{"formula": "Ba2SnTiO6", "sg": "P4/mmm, No. 123", "xc": "DFT-r2SCAN", "volume per atom [A^3/atom]": 13}